Computed values

When neutral interstitial Ga (Ga_i) in Sc3PdGa5 (P31m, #157) (27-atom cell, μi = μi(pure element)) is calculated with r2SCAN, the defect formation energy is 3.31 eV.
When a neutral Cd vacancy in Cd4Al6O12Te (I-43m) (46-atom cell, from the pure elements) is calculated with r2SCAN, the defect formation energy is 5.99 eV.
When a neutral vacancy on the Ti sublattice (VTi) in Ba3Ti2SnO9 (P-3m1, #164) (30-atom cell, μi = μi(pure element)) is calculated with HSE06 (remark: doubtful: it includes the strain energy of another functional's geometry), the defect formation energy is 16.08 eV.
When a neutral Nb-on-Ti antisite defect (NbTi) in TiSi2NbC4 (P3m1, #156) (32-atom cell, μi = μi(pure element)) is calculated with MS0 (remark: doubtful: it includes the strain energy of another functional's geometry), the defect formation energy is 1.01 eV.
We ran HSE06 on a neutral O interstitial in Ca2AlNbO6 (P21/c) (40-atom cell, from the pure elements) (remark: doubtful: it includes the strain energy of another functional's geometry) and found that its defect formation energy is 1.87 eV.
When a neutral vacancy on the Se sublattice (VSe) (next to 1 Cd and 5 Sn) in CdSn4Se5 (I4, #79) (30-atom cell, μi = μi(pure element)) is calculated with vdW-DF-cx (remark: doubtful: it includes the strain energy of another functional's geometry), the defect formation energy is 1.93 eV.
We ran r2SCAN+rVV10 on a neutral vacancy on the Y sublattice (VY) in Ba2YAuO6 (Fm-3m, #225) (40-atom cell, μi = μi(pure element)) and found that its defect formation energy is 13.45 eV.
We ran r2SCAN on a neutral interstitial H atom (H_i) in RuNi6Zn (P4/mmm, #123) (32-atom cell, μi = μi(pure element)) (remark: doubtful: the cells may be in different spin or electronic states, so their differences needn't come from the stated change) and found that its defect formation energy is -0.04 eV.